CaLa2O4 (Cmcm, orthorhombic)
functional: DD-r2SCANH
calculated minimum vertical band gap: 5.037 eV

Fe10CoNi (P-1)
functional: r2SCAN meta-GGA
density of states within about 0.4 eV of the Fermi energy: 0.475 states/eV per atom
spin polarization around the Fermi energy: -46.11 %
maximum spin magnetic moment on a single atom: 2.866 μ_B

Ta3NbC5 (Cm)
functional: DFT (PBEsol)
density of states within about 0.2 eV of the Fermi energy: 0.396 states/eV per atom

Pd3PtNi6 (Cm, monoclinic), Cm ordering, 36% unlike pairs
functional: r2SCAN meta-GGA
atomic volume: 12.6 Å³ per atom

Nb2TiMo (P4/mmm), +0.5% uniaxial strain along [001]
functional: CHGNet 0.3.0 (machine-learned potential)
strain energy per atom: 0.087 meV/atom
uniaxial stress (tension positive): 0.315 GPa

Sr3GeO (Pnma)
functional: MN12-SX
calculated bandgap energy: 0.81 eV

BaFePtP2 (F222, orthorhombic), uniaxial strain ε = -1.5% along [110]
functional: CHGNet 0.3.0 (machine-learned potential)
atomic volume: 19.9 Å³ per atom

NaLiTa2O6 (R3, rhombohedral), R3 ordering, 100% unlike pairs
functional: r2SCAN meta-GGA
calculated bandgap energy: 3.98 eV

TiMoFe (Imma, orthorhombic)
functional: DFT (PBEsol)
enthalpy of formation: -0.11 eV per atom

SiO2 (Ama2, orthorhombic)
functional: DFT (PBEsol)
direction-averaged hole mass mh (harmonic mean): 4.973 m₀

Fe2Ru2Pt4Ni5 (Cm, monoclinic)
functional: r2SCAN meta-GGA
net magnetization: 1.11 μB/atom

Zr3Pd4P4 (I-42m, tetragonal)
functional: DFT (PBEsol)
atomic volume: 16.9 Å³ per atom